Simulation summary

1. In2Ga2Sb3As in R3m: PET-OMAD-S (machine-learned potential) K_0 45 GPa
2. Cd2HgS2Te in Cm: DFT (r2SCAN) K_0 52 GPa
3. Mg2AsN3 in Cmc21: PET-OMat-S (machine-learned potential) K_0 127 GPa
4. lead oxide PbO in P63mc: DFT-LDA K_0 37 GPa; vs experiment: PbO (massicot, Pbcm): bulk modulus = 22.7 GPa (single crystal, isothermal, single-crystal XRD compression)
5. Mg3Y3PtCuAl in P-6: MACE-MPA-0 (machine-learned potential) K_0 61 GPa
6. Hg3SeTe2 in C2: PET-OMAD-S (machine-learned potential) K_0 26 GPa
7. K-Cd-Zn-Sn compound K4CdZnSn2 in C2/m: MACE-MPA-0 (machine-learned potential) K_0 13 GPa
8. BiTl2FeO6 in R3: DFT (r2SCAN) (remark: not the ground state) K_0 141 GPa